First-principles data

Calculations on the band of the Mo-N stretch of N bonded to Mo and Si (mixed with the twist of NH2 bonded to two Si; one mode per cell) at the reacting site after the step N-H* + MoCl5 → N-MoCl4* + HCl on β-Si3N4(0001) with NH2 and NH coverages of 6.0 and 6.0 nm⁻² (1.5 nm² cell) with r2SCAN+rVV10 (remark: the product may have lower forms) yield a mean length of the bonds involved in the stretch of 1.721 Å, a Cartesian force constant of the bonded pair projected onto the bond axis of 40.8 eV/Å² and a contribution of the assigned motion to the band of 34 %.

Calculations on Cu self-diffusion along the Σ13 (510)[001] symmetric tilt grain boundary in fcc Cu with RPBE (remark: the same calculation in r2SCAN missed its lab check) yield an E_vf of Cu of 0.24 eV and an E_f(Cu_i) of 0.19 eV.

Calculations on CHCCHCHCHO adsorbed on Mo(110) with RPBE//rev-vdW-DF2 (remark: the same calculation in rev-vdW-DF2 missed its lab check) yield an adsorption energy (negative values indicate binding) of -4.40 eV and a ΔE_f (vs. CH4(g), H2O(g), H2(g)) of 5.10 eV.

Calculations on interstitial B in diamond cubic Si (space group Fd-3m) (charge 0, spin 1/2, about Cs symmetry) with DFT-HSE06 (remark: this charge is never the stable one) yield a total net spin on boron atoms of 0.36 electrons and a total net spin on silicon atoms of 0.64 electrons.

With ωB97M-V//ωB97X-D3(BJ), we obtain for the gas-phase ion-pair formation e⁻ + ZrCpF → ZrF⁺ + Cp⁻ + e⁻ (remark: not checked against measurements) a thermochemical reaction threshold ΔE(0 K) of 9.54 eV.

With DFT-HSE06, we obtain for extra F atom at an interstitial site in an Ru(0001)/a-Al2O3/Ru(0001) sandwich (2.2 Å from the electrode's outer plane at interface 1, 10.5×10¹³ per cm²) (remark: one site in one model; another form of the defect shifts it differently; run without spin; only its sign was checked against measurements) an electron barrier shift (positive for an increase in effective work function) of 0.15 eV.

With r2SCAN+rVV10, we obtain for Ni_5 cluster on the clean ZrN(100) surface (unreacted with the surface) (remark: this method missed its lab check; the flat form isn't level) an energy of the heaped or upright form less the flat-lying form of -0.66 eV.

Calculations on wurtzite AlN with B on 12.5% of the cation sites and Gd on 12.5% of the cation sites (stress-free, one quasi-random Al36B6Gd6N48 cell, single domain) with DFT-r2SCAN (remark: not checked against measurements) yield a piezoelectric coefficient e33 of 1.53 C/m², a piezoelectric coefficient e31 of -0.55 C/m², a piezoelectric coefficient e15 of -0.43 C/m² and an e31,f piezoelectric coefficient of a substrate-clamped film of -1.17 C/m².

With LAK on r2SCAN geometries, we obtain for an O atom (bonded to 4 In; 3.75 Å from the defect) at an O vacancy (charge 0; the missing O was bonded to 2 In and 1 Zn; nearest metals Zn at 1.7 Å, In at 1.9 Å, In at 2.1 Å, In at 3.3 Å and Zn at 3.5 Å) in amorphous InGaZnO_x (In/Ga/Zn molar ratio 2/1/3) (remark: such values missed their lab check; a learned potential made the glass; it may ionize in a larger cell) an electric quadrupole coupling constant C_Q of the O-17 nucleus of -1.86 MHz.

With r2SCAN-D4//ωB97X-D3(BJ), we obtain for dissociative attachment (e + CCl → C + Cl⁻, gas phase) (remark: not checked against measurements) a thermochemical reaction threshold ΔE(0 K) of 0.73 eV.

Calculations on the reaction [C4H10O3Si]H* + MoCl5 → [C4H10O3Si]MoCl4* + HCl at a full inhibitor layer of butyltrihydroxysilane (bound by Si(nBu)(OH)3 → SiC4H11O3* + ½ H2; 5.4 per nm²) on bare W(110) (1.48 nm² cell, gas at 10 Pa) with transition-state theory on rev-vdW-DF2//r2SCAN+rVV10 (remark: not checked against measurements; each molecule is taken to wait as the bound ion; from a constrained structure, not a true saddle; the adsorbed precursor is ionized, so this holds only at about one per cell; with estimated vibrations) yield an activation energy of the reaction from the adsorbed state, from the local Arrhenius slope at 400 °C of 2.51 eV and a log10(k/s⁻¹) from the adsorbed state at 400 °C of -7.4.

With harmonic transition-state theory on optB88-vdW//rev-vdW-DF2, we obtain for the splitting of the cyclic adsorbate CH2CHCHCHCHCH into adsorbed C6H6 and one hydrogen adatom on the (111) face of rhodium (remark: the same calculation in rev-vdW-DF2 missed its lab check on barriers) a log10(k_f/s⁻¹) at 200 °C of 9.5, a log10(k_f/s⁻¹) at 300 °C of 10.1, a log10(k_f/s⁻¹) at 400 °C of 10.5 and a log10 of the reverse rate coefficient in s⁻¹ per surface site at 300 °C, for unit coverages of the reacting species of 4.6.

With DFT-HSE06, we obtain for wurtzite AlN with Zn on 25% of the cation sites and Ge on 25% of the cation sites (stress-free, one quasi-random Al24Zn12Ge12N48 cell) (remark: not checked against measurements) a unit-cell edge length a of 3.149 Å and a c lattice parameter of 5.092 Å.

With r2SCAN on HSE06 geometries, we obtain for N on Si's site in zinc-blende SiGe (space group F-43m) (an ordered alloy, charge 0, spin 1/2, about Td symmetry, nucleus: Ge with 4 Si at 2.40 to 2.41 Å, 8.05 Å from the atom with the most spin, mean of 12 alike) a net spin within the atom's Voronoi cell of 0.004 electrons.

Calculations on a substitutional O impurity at the N site in CN4Si2 (space group Aea2) (on the 8b site with 1 C neighbours at a mean 1.21 Å) with DD-RSH-CAM (remark: this method missed its lab check) yield an E(0/+) - E_VBM of 3.88 eV, a donor ionization energy (0/+) of 3.59 eV, an acceptor ionization energy (-/0) of 4.62 eV and an E_CBM - E(-/0) of 2.84 eV.

With HISS + transition-state theory with r2SCAN prefactors, we obtain for interstitial H in amorphous Ga-Zn oxide (Ga:Zn = 1:5) (150-atom sample no. 5) (remark: a learned potential made the glass; the activation energy is too high, to judge by measurements) a log10 diffusion coefficient (cm²/s) of the defect with charge +1 at T = 100 °C of -18.8, a log10 diffusion coefficient (cm²/s) of the defect with charge +1 at T = 200 °C of -14.8, a log10 diffusion coefficient (cm²/s) of the defect with charge +1 at T = 300 °C of -12.3 and a log10 diffusion coefficient (cm²/s) of the defect with charge +1 at T = 400 °C of -10.5.

With ωB97M-V//ωB97X-D3(BJ), we obtain for the gas-phase dissociation AlCl3(OH2)⁺ → AlCl2(OH2) + Cl⁺ (remark: not checked against measurements) an energy of dissociation at 0 K of 7.93 eV.

Calculations on N impurity at the hcp Ru (10-11)[1-210] symmetric tilt GB (interstitial, 2.53 solute atoms per nm²) with PBEsol + Landauer transport (remark: the same calculation in r2SCAN missed its lab check on pure metals' clean boundaries) yield an excess specific resistance relative to the clean boundary of 0.179 fΩ m², a specific resistance of 0.463 fΩ m², a mean electron reflectivity of 42.8 % and a conductance per area from the Landauer formula of 0.9244 ×10¹⁵ S/m².

Calculations on a top Al atom (originally bonded to 3 F and 3 O) carrying 1 CH3 (the surface has 1 F fewer) on F-terminated α-Al2O3(0001) (10.2 F/nm²) (in a rebuilt form of the surface, 1.37 nm² cell) with r2SCAN+rVV10 (remark: a state may be metastable; the starting site has a lower form; the surface has many rebuilt forms, and lower ones may exist) yield a Bader charge q of the aluminum atom of 2.49 e, a net Bader charge of all ligands of -0.69 e, an outward relaxation of the Al atom of 0.01 Å, a length of the shortest bond between Al and a surface atom of 1.82 Å and a residual coordination number of the Al atom to the surface of 4.

Calculations on an O atom (bonded to 4 In; 2.72 Å from the defect) at an O vacancy holding one H (charge +1; as H on metal; the missing O was bonded to 3 In; nearest metals In at 2.1 Å, In at 2.3 Å, In at 2.4 Å, In at 2.9 Å and Zn at 3.2 Å) in amorphous InGaZnO_x (In/Ga/Zn molar ratio 10/1/1) with LAK on r2SCAN geometries (remark: such values missed their lab check; a learned potential made the glass) yield an electric quadrupole coupling constant C_Q of the O-17 nucleus of 4.12 MHz.

With scalar-relativistic LDA, we obtain for the Hf + W system (two neutral atoms in free space) (lowest electronic state found, relative to the separate atoms) (remark: not checked against measurements; lacks spin-orbit coupling, which matters here) an interaction energy at a separation of 1.8 Å of -1.616 eV, an interaction energy at a separation of 2 Å of -4.601 eV and an interaction energy at a separation of 2.2 Å of -5.003 eV.

Calculations on the reaction [C4H7O]* + Ru(tmm)(CO)3 → [C4H7O]Ru(tmm)(CO)2* + CO (Ru(tmm)(CO)3 = tricarbonyl(trimethylenemethane)ruthenium) at a full inhibitor layer of butanal (bound by butanal → C4H7O* + H*; 3.8 per nm²), less one molecule per cell, on bare C54-TiSi2(001) (1.57 nm² cell) with r2SCAN+rVV10 (remark: a spectator ligand has slipped on or left its metal; the slab has a lower form) yield a length of the reacting Ru–O bond in the transition-state structure of 3.00 Å and a length of the reacting Ru–C bond in the transition-state structure of 2.73 Å.

Calculations on the reaction Hf(OiPr)4 → Hf(OiPr)3* + OiPr* (Hf(OiPr)4 = tetraisopropoxohafnium) on native cobalt oxide, modelled as wurtzite CoO(0001) with 5.7 bridging OH/nm² (1.40 nm² cell, gas at 10 Pa) with transition-state theory on optB88-vdW//r2SCAN+rVV10 (remark: r2SCAN+rVV10 missed its lab check on sticking probabilities; includes a rearrangement of the surface; the product can fall back, so it assumes a further step that takes 1 s; the saddle may be that of another motion; this method nearly closes the oxide's gap; with estimated vibrations) yield a log₁₀ of the net reaction rate per surface site (s⁻¹) at 150 °C, side reactions ignored of -3.0, a log₁₀ of the net reaction rate per surface site (s⁻¹) at 250 °C, side reactions ignored of -2.4, a log₁₀ of the net reaction rate per surface site (s⁻¹) at 350 °C, side reactions ignored of -2.0 and a log₁₀ of the net reaction rate per surface site (s⁻¹) at 450 °C, side reactions ignored of -1.7.

Calculations on the reaction O-H* + Ru(tmm)(CO)3 → O-Ru(CO)3(tmm·H)* (Ru(tmm)(CO)3 = tricarbonyl(trimethylenemethane)ruthenium) at a full inhibitor layer of benzotriazole (bound by benzotriazole + OH* → C6H4N3* + H2O; 2.1 per nm²), less one molecule per cell, on amorphous SiO2 surface bearing 4.1 OH groups per nm² (1.45 nm² cell) with ωB97M-V//r2SCAN+rVV10 (remark: not checked against measurements; one patch of a glass that a learned potential made; the reference layer relaxed to a lower form; the slab has a lower form) yield a ΔE_r for forming the adsorbed products from the non-interacting reactants of -0.92 eV.